Compound	Space group	System	Method	Remark	Result	experiment
LiCdInSe3	Cm	(010) slab, 10.5 Å thick film	DFT-HSE06	-	surface energy σ 0.35 J m⁻²	-
ordered AgCl0.5Br0.5	I-42d	(110) slab, 10.6 Å thick film	HSEsol	doubtful: it includes the strain energy of another functional's geometry	surface energy σ 0.14 J m⁻²	-
rhombohedral diindium trioxide	-	Y dopant on an In site (YIn), 1-in-12 replacement	r²SCAN+rVV10	-	calculated largest eigenvalue gap in the neighborhood of the Fermi level 2.059 eV; calculated ε(lowest unoccupied) − ε(highest occupied) 2.059 eV	undoped In2O3 (corundum (α), R-3c): optical gap = 3.7 eV
PdGeS3	-	Fe dopant on a Pd site (FePd) in a sheet, 1-in-4 replacement	DFT (LDA)	doubtful: the moment doesn't fit the electron count, so bands are partly filled on this k-mesh	total spin moment per cell 1.873 Bohr magnetons; largest local spin magnetic moment μ_spin 1.554 Bohr magnetons	-
ZrRh5Si	P4/mmm	Ag dopant on a Rh site (AgRh) (11-fold site), 1-in-20 replacement	DFT-PBEsol	-	electronic density of states near the Fermi level (within about 0.4 eV) 0.842 states/eV per atom	-
zircon-type gadolinium orthovanadate	-	Ir dopant on a vanadium site (Ir_V), 1-in-6 replacement	DFT-r2SCAN	-	calculated largest eigenvalue gap in the neighborhood of the Fermi level 1.698 eV; calculated ε(lowest unoccupied) − ε(highest occupied) 0.771 eV	-
Zr4Cu4Si3GeAs4	I-42m	-	PET-OMat-S (machine-learned potential)	-	formation energy -0.61 eV per atom	-
Hf2Zr3S7Se3	Cm	2D slab, thickness 1 layer	r²SCAN+rVV10	-	calculated minimum direct band gap 1.154 eV	-
HfNb2Ge	-	film, in (001) orientation,, film thickness ~8 Å, plane indexed on the ordered lattice	DFT-HSE06	-	electronic density of states near the Fermi level (within about 0.2 eV) 0.708 states/eV per atom	-
Mg3Y3IrZn2	P-62m	-	PET-MAD-S 1.6 (machine-learned potential)	-	Voigt–Reuss–Hill shear modulus 20.11 GPa; E_VRH 53.97 GPa; elastic constant C11 78.57 GPa; elastic constant C12 34.63 GPa; elastic constant C13 55.67 GPa; elastic constant C33 67.77 GPa	-
RbTlS	P3m1	(11-20) slab, 8.6 Å thick film	HISS	-	ionization potential 4.08 eV	-
Hf6N5	C2/m	(110) slab, 9.1 Å thick film	DFT-HSE06	doubtful: it includes the strain energy of another functional's geometry	surface energy σ 2.37 J m⁻²	-
PdNiGe	P4/nmm	As dopant on a Pd site (AsPd), 1-in-8 replacement	DFT-r2SCAN	-	electronic density of states near the Fermi level (within about 0.4 eV) 0.336 states/eV per atom	-
AuZnGe	F-43m	(110) surface, 6.4 Å film	DFT-r2SCAN	-	average nearest-neighbor distance ⟨dNN⟩ 2.577 Å; separation of the film's two opposite outermost atomic planes 4.597 Å; minimum distance between any two atoms 2.526 Å	-
FeCoAs4	P2/m	-	DFT-PBEsol	-	electronic density of states near the Fermi level (within about 0.4 eV) 0.378 states/eV per atom; spin polarization near the Fermi level 15.73 %; largest local spin magnetic moment μ_spin 0.271 Bohr magnetons	-
Ta2RuPt	C2/m	(001) slab, 14.5 Å thick film	BEEF-vdW	-	electronic density of states near the Fermi level (within about 0.2 eV) 0.857 states/eV per atom	-
Cu2SiSe4	I-42m	(101) slab, 14.2 Å thick film	DFT-PBEsol	-	electronic density of states near the Fermi level (within about 0.2 eV) 0.667 states/eV per atom	-
Li8O2Br3Cl	Amm2	-	DFT-HSE06	-	mean nearest-neighbour (NN) distance of chlorine for a coordination number of 9 2.750 Å	-
AuSnSb2	I-42d	-	PET-MAD-S 1.6 (machine-learned potential)	-	formation energy 0.02 eV per atom	-
ZrAgAl	P63/mmc	(11-20) slab, 4.5 Å thick film	r²SCAN+rVV10	-	electronic density of states near the Fermi level (within about 0.2 eV) 0.896 states/eV per atom	-
Ti3Mo2Si3C8	P3m1	Ga substituting for Si (site 1 of 3), 16.7% Ga	DFT-r2SCAN	-	lattice constant a 3.200 Å; c 21.91 Å; average distance from the dopant site to its 4 nearest neighbors 2.012 Å; change in average atomic volume 1.185 %	-
rock-salt KBr	Fm-3m	(001) surface, 13.1 Å film	DFT-r2SCAN	-	ionization potential 6.27 eV	KBr (Fm-3m): ionisation energy = 8.37 eV (photoelectric threshold)
La4In2O	I4/mmm	(100) slab, 12.2 Å thick film	DFT-PBEsol	-	surface energy σ 0.90 J m⁻²	-
ULa2O6	P-3m1	(11-20) slab, 5.9 Å thick film	BLYP	-	ionization potential 5.31 eV	-